Simulation summary

With the Bethe-Salpeter equation (on r2SCAN's bands), we obtain for KIn<sub>4</sub>Cl<sub>5</sub> (#82) a binding energy of the lowest singlet exciton by the Bethe-Salpeter equation of 0.330 eV, a height of the first bright exciton above the lowest singlet of 0.000 meV and a separation of the lowest singlet from the first that isn't dark of 0.000 meV.

With r2SCAN, we obtain for CaReH<sub>8</sub> (#44) a density of 4.73 g/cm³, an energy above competing phases of 105 meV/atom, a cohesive energy of 3.01 eV/atom and a states at Fermi level of 0.07 per eV per atom.

Calculations on K<sub>2</sub>Cd(SeO<sub>3</sub>)<sub>2</sub> (#166) with an independent-particle absorption spectrum (r2SCAN, shifted to HSE06's gap) yield a birefringence at 589 nm of 0.155, a refractive index at 589 nm of 1.80 and a calculated height of the onset of absorption above the band gap of 0.21 eV.

Calculations on Na<sub>5</sub>Bi<sub>2</sub>H (#38) with r2SCAN yield a volume of 30.5 Å³/atom.

Calculations on dilithium phosphate (Li<sub>2</sub>HPO<sub>4</sub>) (#31) with PBEsol yield a largest longitudinal piezoelectric stress coefficient of 1.62 C/m², a largest longitudinal piezoelectric strain coefficient of 26.5 pC/N, a largest longitudinal piezoelectric voltage coefficient of 276.1 mV m/N, a largest piezoelectric shear coefficient of 28.2 pC/N, a hydrostatic piezoelectric coefficient of 10.1 pC/N and a largest coupling of a longitudinal thickness vibration of 40.0 %.

With r2SCAN+rVV10 with independent particles and HSE06's gap, at long wavelengths, we obtain for tin(II) tungstate (SnWO<sub>4</sub>) (#198) a long-wave birefringence by independent particles of 0.000 and a long-wave refractive index by independent particles of 2.11.

Calculations on GaAlSiO4 (Pna21) with r2SCAN with independent particles and HSE06's gap yield an electronic permittivity by independent particles of 3.25, a Abbe number of 18.5, a spread of the onset of absorption between polarisations of 0.09 eV and an absorption coefficient at 589 nm of 0.00 per μm.

With HSE06, we obtain for NaSi<sub>2</sub>N<sub>3</sub> (#44) an energy of formation of -1.01 eV/atom.

Calculations on LiFe3NiP12 (R-3) with r2SCAN yield a volume of 13.7 Å³/atom.

With r2SCAN, we obtain for Li<sub>3</sub>Sn (#194) a width of the hyperbolic range of photon energy of 0.00 eV, a chroma C* of 14, a lightness L* of 60, a redness a* of 8, a yellowness b* of -11 and a least plasma energy over polarisations of 3.55 eV.

Calculations on SrMg<sub>5</sub>Sb<sub>2</sub>As<sub>2</sub> (#164) with HSE06 yield a calculated band gap of 1.33 eV.

With r2SCAN+rVV10, we obtain for Ba<sub>2</sub>AgS<sub>2</sub>I<sub>2</sub> (#139) a density of 5.27 g/cm³, an energy above competing phases of -31 meV/atom, a cohesive energy of 4.06 eV/atom and a states at Fermi level of 0.11 per eV per atom.